DFT results

Task: estimate the r2SCAN+rVV10 result for wurtzite AlN with In on 33.3% of the cation sites ((0001) film at +2% biaxial strain, one quasi-random Al32In16N48 cell).
Answer: average Bader charge of Al 2.49 e, average Bader charge of In 1.55 e and average Bader charge of N -2.18 e

Task: estimate the r2SCAN+rVV10 result for Mg-Si co-doped h-BN-like AlN (8.33% Mg, 8.33% Si of cation sites), constrained to be planar (σ = 0, single SQS configuration, Al$_{40}$Mg$_4$Si$_4$N$_{48}$).
Answer: average Bader charge of Al 2.53 e, average Bader charge of Mg 1.71 e, average Bader charge of Si 3.16 e and average Bader charge of N -2.51 e

Q: What does r2SCAN+rVV10 give for wurtzite AlN with Ca on 8.33% of the cation sites and Hf on 8.33% of the cation sites ((0001) film at +3% biaxial strain, one quasi-random Al40Ca4Hf4N48 cell)?
A: The average Bader charge of Al is 2.49 e, the average Bader charge of Ca is 1.45 e, the average Bader charge of Hf is 2.35 e and the average Bader charge of N is -2.39 e.

Q: What does r2SCAN+rVV10 give for wurtzite AlN with In on 33.3% of the cation sites (stress-free, one quasi-random Al32In16N48 cell)?
A: The average Bader charge of Al is 2.49 e, the average Bader charge of In is 1.55 e and the average Bader charge of N is -2.18 e.

Task: estimate the r2SCAN+rVV10 result for wurtzite AlN with B on 16.7% of the cation sites ((0001) film at +1% biaxial strain, one quasi-random Al40B8N48 cell).
Answer: average Bader charge of Al 2.50 e, average Bader charge of B 2.18 e and average Bader charge of N -2.44 e

Task: estimate the r2SCAN+rVV10 result for wurtzite Al0.67Sc0.33N with Si on 2.08% of the cation sites and C on 2.08% of the anion sites (stress-free, one quasi-random Al31Sc16SiCN47 cell).
Answer: average Bader charge of Al 2.49 e, average Bader charge of Sc 1.88 e, average Bader charge of Si 3.07 e, average Bader charge of N -2.29 e and average Bader charge of C -2.62 e

Q: What does r2SCAN+rVV10 give for wz-AlN with a cation-site Lu concentration of 16.7% (σ = 0, single SQS configuration, Al$_{40}$Lu$_8$N$_{48}$)?
A: The average Bader charge of Al is 2.49 e, the average Bader charge of Lu is 1.93 e and the average Bader charge of N is -2.40 e.

Q: What does r2SCAN+rVV10 give for polar Pca2₁ ZrO$_2$ containing Al on 6.25% of cation sites together with compensating O-site vacancies on 1.56% of O sites ((111)-oriented film at +1% biaxial strain, single Zr$_{30}$Al$_2$O$_{63}$ special quasirandom structure)?
A: The average Bader charge of Al is 2.59 e, the average Bader charge of Zr is 2.69 e and the average Bader charge of O is -1.36 e.

Task: estimate the r2SCAN+rVV10 result for Al-doped t-ZrO$_2$ (P42/nmc) with 6.25% cation substitution, 1.56% charge-compensating and 3.12% uncompensated O vacancies per O site (σ = 0, single SQS configuration, Zr$_{30}$Al$_2$O$_{61}$).
Answer: average Bader charge of Al 2.58 e, average Bader charge of Zr 2.61 e and average Bader charge of O -1.37 e

Task: estimate the r2SCAN+rVV10 result for Ca/Zr co-doped zinc-blende Al$_{0.75}$Sc$_{0.25}$N (4.17% Ca and 4.17% Zr, as fractions of cation sites) (σ = 0, single SQS configuration, Al$_{32}$Sc$_{12}$Zr$_2$Ca$_2$N$_{48}$).
Answer: average Bader charge of Al 2.48 e, average Bader charge of Sc 1.86 e, average Bader charge of Ca 1.41 e, average Bader charge of Zr 2.27 e and average Bader charge of N -2.27 e

Q: What does r2SCAN+rVV10 give for cubic rocksalt (B1) Al$_{0.83}$Sc$_{0.17}$N with 8.33% yttrium substitution on the cation sublattice (σ = 0, single SQS configuration, Al$_{36}$Sc$_8$Y$_4$N$_{48}$)?
A: The average Bader charge of Al is 2.52 e, the average Bader charge of Sc is 1.89 e, the average Bader charge of Y is 1.97 e and the average Bader charge of N is -2.37 e.

Task: estimate the r2SCAN+rVV10 result for Zn-Si co-doped h-BN-like AlN (8.33% Zn, 8.33% Si of cation sites), constrained to be planar (in-plane lattice fixed to that of wurtzite (0001) at 0% biaxial strain, one Al$_{40}$Zn$_4$Si$_4$N$_{48}$ special quasirandom structure).
Answer: average Bader charge of Al 2.53 e, average Bader charge of Zn 1.12 e, average Bader charge of Si 3.18 e and average Bader charge of N -2.46 e

Task: estimate the r2SCAN+rVV10 result for (Mg, O)-codoped zb-Al$_{0.67}$Sc$_{0.33}$N (Mg on 2.08% of cation sites, O on 2.08% of anion sites) (σ = 0, single SQS configuration, Al$_{31}$Sc$_{16}$MgN$_{47}$O).
Answer: average Bader charge of Al 2.48 e, average Bader charge of Sc 1.87 e, average Bader charge of Mg 1.69 e, average Bader charge of N -2.27 e and average Bader charge of O -1.60 e

Q: What does r2SCAN+rVV10 give for Lu-doped layered hexagonal AlN (8.33% of cation sites, layers held flat) (in-plane lattice fixed to that of wurtzite (0001) at +1% biaxial strain, one Al$_{44}$Lu$_4$N$_{48}$ special quasirandom structure)?
A: The average Bader charge of Al is 2.52 e, the average Bader charge of Lu is 1.90 e and the average Bader charge of N is -2.47 e.

Q: What does r2SCAN+rVV10 give for layered hexagonal (held flat) Al0.67Sc0.33N with Mg on 8.33% of the cation sites and Hf on 8.33% of the cation sites (stress-free, one quasi-random Al24Sc16Hf4Mg4N48 cell)?
A: The average Bader charge of Al is 2.50 e, the average Bader charge of Sc is 1.88 e, the average Bader charge of Hf is 2.35 e, the average Bader charge of Mg is 1.70 e and the average Bader charge of N is -2.22 e.

Task: estimate the r2SCAN+rVV10 result for layered hexagonal (held flat) Al0.83Sc0.17N with La on 12.5% of the cation sites (stress-free, one quasi-random Al34Sc8La6N48 cell).
Answer: average Bader charge of Al 2.50 e, average Bader charge of La 1.78 e, average Bader charge of Sc 1.88 e and average Bader charge of N -2.30 e

Task: estimate the r2SCAN+rVV10 result for cubic rocksalt (B1) AlN with 16.7% erbium substitution on the cation sublattice (σ = 0, single SQS configuration, Al$_{40}$Er$_8$N$_{48}$).
Answer: average Bader charge of Al 2.52 e, average Bader charge of Er 1.91 e and average Bader charge of N -2.42 e

Q: What does r2SCAN+rVV10 give for wurtzite AlN with Gd on 8.33% of the cation sites (stress-free, one quasi-random Al44Gd4N48 cell)?
A: The average Bader charge of Al is 2.49 e, the average Bader charge of Gd is 1.87 e and the average Bader charge of N is -2.44 e.

Task: estimate the r2SCAN+rVV10 result for Ca-Ge co-doped wurtzite AlN with 8.33% Ca and 8.33% Ge on the cation sites (σ = 0, single SQS configuration, Al$_{40}$Ca$_4$Ge$_4$N$_{48}$).
Answer: average Bader charge of Al 2.49 e, average Bader charge of Ca 1.42 e, average Bader charge of Ge 2.05 e and average Bader charge of N -2.37 e

Task: estimate the r2SCAN+rVV10 result for Ca-Hf co-doped wurtzite Al$_{0.67}$Sc$_{0.33}$N with 2.08% Ca and 2.08% Hf on the cation sites (σ = 0, single SQS configuration, Al$_{30}$Sc$_{16}$HfCaN$_{48}$).
Answer: average Bader charge of Al 2.49 e, average Bader charge of Sc 1.88 e, average Bader charge of Ca 1.42 e, average Bader charge of Hf 2.35 e and average Bader charge of N -2.26 e

Task: estimate the r2SCAN+rVV10 result for wurtzite AlN with La on 25% of the cation sites, with the dopants filling whole columns along c (stress-free, Al36La12N48 cell).
Answer: average Bader charge of Al 2.48 e, average Bader charge of La 1.82 e and average Bader charge of N -2.31 e

Task: estimate the r2SCAN+rVV10 result for wz-Al$_{0.75}$Sc$_{0.25}$N with a cation-site La concentration of 8.33% ((0001)-oriented film at -1% biaxial strain, single Al$_{32}$Sc$_{12}$La$_4$N$_{48}$ special quasirandom structure).
Answer: average Bader charge of Al 2.49 e, average Bader charge of La 1.79 e, average Bader charge of Sc 1.88 e and average Bader charge of N -2.28 e

Q: What does r2SCAN+rVV10 give for wz-Al$_{0.67}$Sc$_{0.33}$N with a cation-site La concentration of 16.7% ((0001)-oriented film at -1% biaxial strain, single Al$_{24}$Sc$_{16}$La$_8$N$_{48}$ special quasirandom structure)?
A: The average Bader charge of Al is 2.48 e, the average Bader charge of Sc is 1.87 e, the average Bader charge of La is 1.80 e and the average Bader charge of N is -2.16 e.

Task: estimate the r2SCAN+rVV10 result for aluminum-doped HfO$_2$, monoclinic P21/c polymorph, 6.25% cation-site substitution, 1.56% of O sites vacant as compensation (Hf$_{30}$Al$_2$O$_{63}$ SQS supercell, one configuration, matched to the polar phase's (001) plane at -1% biaxial strain, own lowest-energy orientation).
Answer: average Bader charge of Al 2.59 e, average Bader charge of Hf 2.71 e and average Bader charge of O -1.37 e